Crystal & Symmetry & Method & Result \\
\hline
O2PdRb2 & Immm & DFT-r2SCAN & highest Γ-point phonon frequency without LO–TO splitting 506 cm⁻¹; position of the strongest IR band 433 cm⁻¹; relative contribution of the strongest band to the total infrared intensity 68 %; maximum IR mode intensity 1352 km/mol per formula unit; volume-normalised total infrared band strength 22.18 km/mol per Å³ \\
ZrTa3H4 & P2/m & DFT-r2SCAN & highest Γ-point phonon frequency without LO–TO splitting 1520 cm⁻¹; wavenumber of the softest optical phonon 122 cm⁻¹; H vibrational wavenumber (in phase with its own images) 1321 cm⁻¹ \\
potassium germanium trichloride & P2_1/m & r²SCAN+rVV10 & highest Γ-point phonon frequency without LO–TO splitting 327 cm⁻¹; frequency of the most intense Raman mode in the 120–400 cm⁻¹ range 247 cm⁻¹; Raman scattering efficiency of the strongest peak in the 120–400 cm⁻¹ range 726.5 10⁻⁹ per cm and steradian; combined scattering efficiency of all Raman peaks from 120 to 400 cm⁻¹ (longitudinal optical phonons omitted) 1182.8 10⁻⁹ per cm and steradian; fraction of the full spectrum's integrated Raman intensity due to the strongest line from 120 to 400 cm⁻¹ 55 % \\
γ-potassium nitrate & - & DFT-r2SCAN & highest Γ-point phonon frequency without LO–TO splitting 1373 cm⁻¹; frequency of the most intense Raman mode in the 120–400 cm⁻¹ range 138 cm⁻¹; Raman scattering efficiency of the strongest peak in the 120–400 cm⁻¹ range 147.7 10⁻⁹ per cm and steradian; combined scattering efficiency of all Raman peaks from 120 to 400 cm⁻¹ (longitudinal optical phonons omitted) 188.5 10⁻⁹ per cm and steradian; fraction of the full spectrum's integrated Raman intensity due to the strongest line from 120 to 400 cm⁻¹ 57 % \\
F2OSn2 & C2/m & r²SCAN+rVV10 & highest Γ-point phonon frequency without LO–TO splitting 638 cm⁻¹; frequency of the most intense Raman mode in the 120–400 cm⁻¹ range 208 cm⁻¹; Raman scattering efficiency of the strongest peak in the 120–400 cm⁻¹ range 489.3 10⁻⁹ per cm and steradian; combined scattering efficiency of all Raman peaks from 120 to 400 cm⁻¹ (longitudinal optical phonons omitted) 1322.6 10⁻⁹ per cm and steradian; fraction of the full spectrum's integrated Raman intensity due to the strongest line from 120 to 400 cm⁻¹ 22 % \\
CaFH4La & R3m & DFT-r2SCAN & highest Γ-point phonon frequency without LO–TO splitting 1150 cm⁻¹; relative contribution of the strongest band to the total infrared intensity 33 %; maximum IR mode intensity 4746 km/mol per formula unit; volume-normalised total infrared band strength 168.48 km/mol per Å³ \\
CaSeO4 & I41/a & r²SCAN+rVV10 & highest Γ-point phonon frequency without LO–TO splitting 869 cm⁻¹; frequency of the most intense Raman mode in the 120–400 cm⁻¹ range 385 cm⁻¹; Raman scattering efficiency of the strongest peak in the 120–400 cm⁻¹ range 42.7 10⁻⁹ per cm and steradian; combined scattering efficiency of all Raman peaks from 120 to 400 cm⁻¹ (longitudinal optical phonons omitted) 105.0 10⁻⁹ per cm and steradian; fraction of the full spectrum's integrated Raman intensity due to the strongest line from 120 to 400 cm⁻¹ 8 % \\
TlGeCl3 & P21/m & r²SCAN+rVV10 & highest Γ-point phonon frequency without LO–TO splitting 319 cm⁻¹; Raman scattering efficiency of the strongest peak in the 120–400 cm⁻¹ range 406.1 10⁻⁹ per cm and steradian; combined scattering efficiency of all Raman peaks from 120 to 400 cm⁻¹ (longitudinal optical phonons omitted) 1326.7 10⁻⁹ per cm and steradian; fraction of the full spectrum's integrated Raman intensity due to the strongest line from 120 to 400 cm⁻¹ 23 % \\